DFT results

amorphous InGaZnO4 of low density (5.53 g/cm³), Zn atom (bonded to 4 O at 1.92 to 1.98 Å), defect-free, quenched sample 2 | HSE06 on r2SCAN geometries (remark: such values missed their lab check; a learned potential made the glass) | quadrupole coupling C_Q of ⁶⁷Zn: -5.4 MHz